| compound | space group | system | method | remark | result |
|---|---|---|---|---|---|
| Nb4FeCu | P4/mbm | 2 + 2 superlattice | r²SCAN | - | density of states within about 0.4 eV of the Fermi level 1.069 states/eV per atom |
| TaSeS | #160 | 1 + 1 superlattice | GGA-PBEsol | - | density of states within about 0.4 eV of the Fermi level 0.644 states/eV per atom |
| CuCo<sub>2</sub> | #139 | - | GGA-PBEsol | - | density of states within about 0.4 eV of the Fermi level 1.012 states/eV per atom; spin polarisation near the Fermi level -55.70 %; largest spin moment on one atom 1.500 μB; magnetocrystalline anisotropy (positive for an easy axis) -0.051 meV/atom; magnetocrystalline anisotropy per volume (positive for an easy axis) -0.764 MJ/m³; orbital moment of the most magnetic element 0.061 μB |
| Ni<sub>6</sub>WCr | #123 | 1 + 1 superlattice | vdW-DF-cx | - | density of states within about 0.4 eV of the Fermi level 1.511 states/eV per atom |
| GaNiAuPt | #123 | 2 + 2 superlattice | GGA-PBEsol | doubtful | density of states within about 0.4 eV of the Fermi level 0.727 states/eV per atom |
| ordered CuAsSe<sub>0.5</sub>S<sub>0.5</sub> | #26 | 1 + 1 superlattice | LDA | - | density of states within about 0.4 eV of the Fermi level 0.127 states/eV per atom |
| BSiGeAs | #81 | 2 + 2 superlattice | GGA-PBEsol | - | density of states within about 0.4 eV of the Fermi level 0.060 states/eV per atom |
| In<sub>3</sub>Ni<sub>2</sub> | #164 | - | HSE | - | density of states within about 0.4 eV of the Fermi level 0.261 states/eV per atom |
| IrGe | Pnma | - | r²SCAN | - | density of states within about 0.4 eV of the Fermi level 0.486 states/eV per atom |
| IrSn4 | Ccce | - | TASK | - | density of states within about 0.4 eV of the Fermi level 0.317 states/eV per atom |
| WTaS<sub>4</sub> | #160 | 2 + 2 superlattice | r2SCAN+D3(BJ) | - | density of states within about 0.4 eV of the Fermi level 0.319 states/eV per atom |
| rocksalt VC | #225 | - | LDA | - | density of states within about 0.4 eV of the Fermi level 0.535 states/eV per atom |
| Ti3Pt | Pm-3n | - | HSE | - | density of states within about 0.4 eV of the Fermi level 0.837 states/eV per atom |
| V5Pd | P4/mmm | - | GGA-PBEsol | - | density of states within about 0.4 eV of the Fermi level 1.198 states/eV per atom |
| RuSc<sub>2</sub> | #123 | - | rSCAN | - | density of states within about 0.4 eV of the Fermi level 0.859 states/eV per atom |
| Al<sub>2</sub>Y<sub>3</sub>Mg | #123 | - | HSE | - | density of states within about 0.4 eV of the Fermi level 0.424 states/eV per atom |
| NbNi | Pmma | - | GGA-PBEsol | - | density of states within about 0.4 eV of the Fermi level 0.978 states/eV per atom |
| Mn2Co4SiGe | P4/nmm | 2 + 2 superlattice | GGA-PBEsol | - | density of states within about 0.4 eV of the Fermi level 0.397 states/eV per atom; spin polarisation near the Fermi level 57.91 %; largest spin moment on one atom 3.032 μB; magnetocrystalline anisotropy (positive for an easy axis) 0.001 meV/atom; magnetocrystalline anisotropy per volume (positive for an easy axis) 0.020 MJ/m³; orbital moment of the most magnetic element 0.014 μB |
| ordered CaGa<sub>2</sub>Sn<sub>0.5</sub>Ge<sub>0.5</sub> | #65 | - | vdW-DF2 | - | density of states within about 0.4 eV of the Fermi level 0.559 states/eV per atom |
| SnInAu<sub>2</sub>Ag<sub>4</sub> | #156 | 2 + 2 superlattice | r²SCAN | - | density of states within about 0.4 eV of the Fermi level 0.303 states/eV per atom |
| AuAg | #129 | 2 + 2 superlattice | WC | - | density of states within about 0.4 eV of the Fermi level 0.281 states/eV per atom |
| Sc2Co3Ir3B4 | P6/mmm | 1 + 1 superlattice | LDA (VWN) | - | density of states within about 0.4 eV of the Fermi level 0.592 states/eV per atom; largest spin moment on one atom 0.000 μB |
| GaIn<sub>3</sub>PtPd | #67 | 1 + 1 superlattice | LDA | doubtful | density of states within about 0.4 eV of the Fermi level 0.357 states/eV per atom |
| Zr3Sn | P63/mmc | - | WC | - | density of states within about 0.4 eV of the Fermi level 0.996 states/eV per atom |